H₂O on α-cristobalite SiO₂(101) with 2.4 trimethylsiloxy and 2.4 OH groups per nm², coverage 0.61 × 10¹⁴ cm⁻², molecular state
functional: CCSD(T)-corrected RPA+rSE//r2SCAN+rVV10
remark: not checked against measurements; one of several forms of this termination
adsorption energy, negative when adsorption is favourable: -0.71 eV

TiF₄ on fluorinated monoclinic HfO₂(1̄11) with 18.3 F/nm², coverage 0.76 × 10¹⁴ cm⁻², molecular state
functional: HSE06-D3//r2SCAN+rVV10
remark: not checked against measurements; the surface is metastable, as it has a lower form; a bond of the surface opens
adsorption energy, negative when adsorption is favourable: -1.01 eV

SiH2(NMe2)2 adsorbed on bare Si(100), with buckled dimers (p(2×2)), coverage 0.85 × 10¹⁴ cm⁻², molecular state
functional: r2SCAN+rVV10
remark: this method missed its lab check; partly dissociated, with a bond stretched by over 18%
adsorption energy, negative when adsorption is favourable: -2.67 eV

COS adsorbate on a hydroxylated α-Al₂O₃(0001) surface with a bridging OH coverage of 15.3 per nm², coverage 0.73 × 10¹⁴ cm⁻², molecular state
functional: r2SCAN+rVV10
remark: not checked against measurements
adsorption energy, negative when adsorption is favourable: -0.34 eV

CpH adsorbed on Ru(0001), with a quarter layer of O in hcp hollows (2×2), coverage 0.99 × 10¹⁴ cm⁻², molecular state
functional: rev-vdW-DF2
remark: not checked against measurements; a bond of the surface opens
adsorption energy, negative when adsorption is favourable: -1.28 eV